DFT results

LAK on r2SCAN geometries run on underdense amorphous InGaZnO4 of density 5.24 g/cm³, O atom (bonded to 1 In and 2 Ga; 3.71 Å from the defect) at interstitial H (charge +1; as a hydroxyl; nearest metals Zn at 2.5 Å, In at 2.7 Å, Ga at 3.2 Å, Ga at 3.4 Å and Zn at 3.5 Å) (remark: such values missed their lab check; a learned potential made the glass) finished: ¹⁷O quadrupole coupling C_Q (eQV_zz/h) = 4.41 MHz